| crystal | space group | system | method | result |
|---|---|---|---|---|
| monoclinic H2Cd2SO6 | C2/c | Sb-for-Cd substitution, 12.5% Sb-doped | DFT-r2SCAN | lattice constant a 11.55 Å; lattice constant b 7.879 Å; lattice constant c 6.541 Å; mean distance from the doped site to its 8 nearest neighbours 2.422 Å; change in volume per atom 2.665 % |
| trigonal Co7Ni2Cu | P3m1 | - | DFT-PBEsol | lattice constant a 2.460 Å; lattice constant c 20.02 Å |
| tetragonal TiTa2Ru5Al2 | P4/mmm | Fe-for-Ru substitution (next to 8 Al), 10% Fe-doped | DFT-r2SCAN | lattice constant a 3.081 Å; lattice constant c 15.19 Å; mean distance from the doped site to its 8 nearest neighbours 2.557 Å; change in volume per atom -0.985 % |
| Zn4SeTe2S | P1 | - | DFT-PBEsol | lattice constant a 4.092 Å; lattice constant b 7.058 Å; lattice constant c 7.854 Å; density 5.374 g/cm³; mean distance to the nearest neighbour 2.441 Å; mean distance from Zn to its 4 nearest neighbours 2.511 Å |